First-principles data

Task: estimate the r2SCAN ΔSCF result for Na on Ca's site next to interstitial F in CaF2 (Fm-3m) (charge 0, atom: Na with 8 F at 2.18 to 2.81 Å, part of the defect) (remark: such values missed their lab check, which had only other elements).
Answer: core-level Na 1s binding-energy shift (relative to Na on Ca's site at charge -1) 0.43 eV, initial-state part of the Na 1s shift (relative to Na on Ca's site at charge -1) 0.56 eV and final-state (screening) part of the Na 1s shift (relative to Na on Ca's site at charge -1) -0.13 eV

Task: estimate the HSE06 ΔSCF on r2SCAN geometries result for Ga on Mg's site next to Na on Mg's site in MgO (Fm-3m) (charge 0, atom: Na with 6 O at 2.20 to 2.22 Å, part of the defect) (remark: such values missed their lab check, which had only other elements).
Answer: core-level Na 1s binding-energy shift (relative to Na on Mg's site at charge -1) 0.46 eV